{"compound": "Si–Si bond cleavage by water in the Si cluster model SiF3-SiH2SiH3 in the aqueous phase", "system": "in neat water with 3 additional explicit waters, associative route", "method": "r²SCAN-D4/SMD//B3LYP-D4", "remark": "this method missed its lab check", "Gibbs free energy of the reactant complex relative to the separated reactants at 25 °C [kJ/mol]": 18.6, "Gibbs energy of activation for TS1 measured from the separated reactants (Si-O formation and H transfer, 25 °C) [kJ/mol]": 44.9, "ΔG of the adduct intermediate with respect to the separate reactants at 25 °C [kJ/mol]": 1.4, "Gibbs free energy of TS2 (Si–Si cleavage with 3 H transfers) relative to the separated reactants at 25 °C [kJ/mol]": 74.8, "Gibbs free energy change from the separated reactants to the product complex at 25 °C [kJ/mol]": -89.9}
{"compound": "aqueous cleavage of the Si-Si bond of SiF-Si at a corner of a ten-atom cage cut from silicon and capped with H, as on a (111) face (a cluster model of silicon) by water (helped by H3PO4)", "system": "with 3 extra explicit water molecules and 1 M etchant, via an associative route", "method": "ωB97M-V/SMD//B3LYP-D4", "remark": "this method missed its lab check", "Gibbs free energy of the reactant complex relative to the separated reactants at 25 °C [kJ/mol]": 26.8, "ΔG of TS1 for Si-O bond formation at 25 °C with respect to the separate reactants [kJ/mol]": 91.5, "ΔG of the adduct intermediate with respect to the separate reactants at 25 °C [kJ/mol]": 75.9, "Gibbs free energy of TS2 (Si–Si cleavage with 2 H transfers) relative to the separated reactants at 25 °C [kJ/mol]": 107.0, "Gibbs free energy change from the separated reactants to the product complex at 25 °C [kJ/mol]": -54.5}
{"compound": "hydrolysis of Si-O in Si(OH)3-OH by water with H3PO4 assisting, in aqueous solution", "system": "with 3 extra explicit water molecules and 1 M etchant, via an associative route", "method": "r²SCAN-D4/SMD//B3LYP-D4", "remark": "this method missed its lab check", "Gibbs free energy of the reactant complex relative to the separated reactants at 25 °C [kJ/mol]": 4.5}
{"compound": "SiF3–OSi(OH)F2 + H2O (aqueous Si–O cleavage assisted by H3PO4, SiO2 cluster model)", "system": "with 3 extra explicit water molecules and 1 M etchant, via an associative route", "method": "LC-ωPBE-D3(BJ)/SMD//B3LYP-D4", "remark": "this method missed its lab check", "Gibbs free energy of the reactant complex relative to the separated reactants at 25 °C [kJ/mol]": 4.3, "relative free energy ΔG of the adduct IM1 at 25 °C (separated reactants taken as zero) [kJ/mol]": 3.5, "G(TS2) − G(separated reactants) for H transfer at 25 °C [kJ/mol]": 3.7, "free energy of intermediate 2 (an adduct) with respect to the isolated reactants at 25 °C [kJ/mol]": -6.0, "Gibbs energy of the third reaction intermediate (adduct) minus the summed Gibbs energies of the individual reactants at 25 °C [kJ/mol]": 30.3, "G(TS4) − G(separated reactants) for Si-O cleavage at 25 °C [kJ/mol]": 39.5}
{"compound": "the aqueous cleavage of the Si-N bond of Si(NH2)2(OH)-NH2 (a cluster model of silicon nitride) by H2PO4⁻", "system": "3 further explicit waters, etchant at 1 mol/L, associative path", "method": "r²SCAN-D4/SMD//B3LYP-D4", "remark": "this method missed its lab check", "Gibbs free energy of the reactant complex relative to the separated reactants at 25 °C [kJ/mol]": -5.2, "ΔG of TS1 for Si-O bond formation at 25 °C with respect to the separate reactants [kJ/mol]": 16.3, "ΔG of the adduct intermediate with respect to the separate reactants at 25 °C [kJ/mol]": -35.4, "free energy of the second transition state (Si–N bond breaking) relative to the isolated reactants at 25 °C [kJ/mol]": -18.7, "Gibbs free energy change from the separated reactants to the product complex at 25 °C [kJ/mol]": -84.8}
{"compound": "Si-N cleavage by F⁻(aq) + NH4⁺(aq) in SiH(OH)2-NHSiH3 (SiN cluster model)", "system": "extra explicit H2O: 3, etchant: 1 mol/L, preassociated, mechanism: associative", "method": "LC-ωPBE-D3(BJ)/SMD//B3LYP-D4", "remark": "this method missed its lab check", "Gibbs free energy of the reactant complex relative to the separated reactants at 25 °C [kJ/mol]": 19.1, "ΔG of TS1 for Si-F bond formation at 25 °C with respect to the separate reactants [kJ/mol]": 38.7, "relative free energy ΔG of the adduct IM1 at 25 °C (separated reactants taken as zero) [kJ/mol]": 31.1, "G(TS2) − G(separated reactants) for H transfer at 25 °C [kJ/mol]": 58.3, "free energy of intermediate 2 (an adduct) with respect to the isolated reactants at 25 °C [kJ/mol]": 16.5, "Gibbs energy ΔG at 25 °C of transition state 3 (silicon–nitrogen bond cleavage accompanied by hydrogen transfer) referenced to infinitely separated reactants [kJ/mol]": 18.3}
{"compound": "OH⁻ attack, with N(CH3)4⁺, on the Si-Si bond of SiHF-Si in water, at an edge site of a ten-atom Si cluster capped with H that models a Si(100) surface", "system": "extra explicit H2O: 3, etchant: 1 mol/L, preassociated, mechanism: associative", "method": "PBE0-D3(BJ)/SMD//B3LYP-D4", "remark": "this method missed its lab check", "Gibbs free energy of the reactant complex relative to the separated reactants at 25 °C [kJ/mol]": 20.9, "relative free energy ΔG of the adduct IM1 at 25 °C (separated reactants taken as zero) [kJ/mol]": -19.4, "ΔG(IM2) relative to isolated reactants (bond cleaved, new group on central atom, T = 25 °C) [kJ/mol]": -24.5, "TS3 free energy referenced to the free reactants (H transfer, 25 °C) [kJ/mol]": -21.2, "Gibbs free energy change from the separated reactants to the product complex at 25 °C [kJ/mol]": -88.7}
{"compound": "OH⁻-induced Si–Si cleavage of Si(SiH3)2(OH)-SiH3 in water (cluster model for Si)", "system": "with 4 extra explicit water molecules and 1 M etchant, via an associative route", "method": "ωB97M-V/SMD//B3LYP-D4", "remark": "this method missed its lab check", "Gibbs free energy of the reactant complex relative to the separated reactants at 25 °C [kJ/mol]": -15.0, "Gibbs energy of activation for TS1 measured from the separated reactants (Si-O formation and H transfer, 25 °C) [kJ/mol]": 23.9, "relative free energy ΔG of the adduct IM1 at 25 °C (separated reactants taken as zero) [kJ/mol]": 8.3, "Gibbs free energy of TS2 (Si–Si bond cleavage) relative to the separated reactants at 25 °C [kJ/mol]": 23.2, "ΔG(IM2) relative to isolated reactants (bond cleaved, new group on central atom, T = 25 °C) [kJ/mol]": 0.7, "TS3 free energy referenced to the free reactants (H transfer, 25 °C) [kJ/mol]": 4.7}